Simulation summary

Compound & Space group & System & Method & Calculated energy gap [eV] \\
\hline
ordered Mg0.2Zn0.8Se0.8S0.2 & C2 & - & HSE & 2.69 \\
CaPtZn3 & Cmcm & (110) face, slab thickness = 20.5 Å & HSE & 0.00 \\
CdCo2F6 & P-31m & (10-11) face, slab thickness = 13.2 Å & HSE & 3.77 \\
IrPt & P4/nmm & (100) face, slab thickness = 8.2 Å & vdW-DF & 0.00 \\
La3ScI4Br4 & Cm & - & HSE06+D3(BJ) & 0.00 \\
ZrAuIn & - & slab cut parallel to the (10-10) plane, about 12 Å thick, orientation given in the ordered crystal's axes, with silver in place of the outermost gold & HSE & 0.00 \\
ordered Cd1.5Hg0.5GeTe4 & C2 & - & HSE & 1.71 \\
Rh3In4 & R-3m & (0001) face, slab thickness = 7.2 Å & HSE & 0.00 \\